When orthorhombic CoSi2Y (Cmcm) is calculated with DFT (r2SCAN), the lowest mode Grüneisen parameter among Γ-point phonons above 50 cm⁻¹ is 1.15, the Gruneisen parameter of the highest-frequency Gamma-point phonon is 1.83, the pressure coefficient of the highest zone-center phonon frequency is 5.89 cm⁻¹ per GPa, the highest zone-centre vibrational wavenumber excluding the longitudinal-optical (LO) shift is 418 cm^-1, the dω/dP of the highest Raman-active mode is 5.89 cm⁻¹ per GPa and the hydrostatic bulk modulus is 130 GPa.
We ran r²SCAN+DMFT at 600 K with a fixed double counting, paramagnetic, with an assumed rate for phonons on Fe2CoAl (F-43m) and found that its electrical resistivity at 600 K from dynamical mean-field theory is 205 μΩ-cm and its S (DMFT, 600 K) is -16.2 uV/K.
When olivine-type GdGeNaO4 is calculated with DFT (r2SCAN), the shear modulus G is 44 GPa and the elastic modulus is 113 GPa.
We ran Eliashberg theory (on r²SCAN's linear response, with PBEsol's spin-orbit correction) on hexagonal CSbTi2 (P63/mmc) (spin-orbit: if heavy) and found that its superconducting T_c within the isotropic approximation to Eliashberg theory is 2.4 K, its T_c (anisotropic Eliashberg, r2SCAN, any SOC correction included) is 2.8 K, its electron-phonon coupling strength is 0.56, its r2SCAN logarithmically averaged phonon energy ħω_log, with the spin-orbit coupling correction if any is 20.2 meV, its γ (r2SCAN, with SOC correction if any) is 9.59 mJ/(mol K²) and its r2SCAN London penetration depth λ_L in the clean limit, including any SOC correction is 51 nm.